Simulation summary

r²SCAN gives tetragonal CdB2O4 (I4/m) an average electron effective mass of 0.58 m0. OFR2 gives cubic BiNa2Cs (Fm-3m) an average electron effective mass of 0.05 m0. LDA gives monoclinic ordered Ge0.125Si0.875 (Cm) (remark: doubtful) an average electron effective mass of 0.26 m0. r²SCAN gives monoclinic Ta2ScLuO8 (P2) ((100) biaxial strain, ε = +1.5%) an average electron effective mass of 1.83 m0. rVV10 gives monoclinic C4H4O2 (P21) an average electron effective mass of 1.85 m0. GGA-PBEsol gives trigonal ZnBaO2 (P3121) an average electron effective mass of 0.37 m0. r²SCAN gives monoclinic BiKBaTe3 (P21/m) (constrained to the BaAgBiTe3 lattice) an average electron effective mass of 0.15 m0. LDA gives rhombohedral B5AlN4P2 (R3) (under biaxial strain of +1% in the (0001) plane, other dimensions fixed) an average electron effective mass of 0.80 m0. r²SCAN gives Cd2Zn5Te7 (R3m) an average electron effective mass of 0.10 m0. r²SCAN predicts that tetragonal HgCu2SiS4 (I-42m) has an average electron effective mass of 0.18 m0. GLLB-SC gives monoclinic AlMg2NaSeS3 (Cm) an average electron effective mass of 0.31 m0. vdW-DF2 gives tialite (TiAl2O5) (+2% axial strain along [001] at fixed cross-section) an average electron effective mass of 2.38 m0.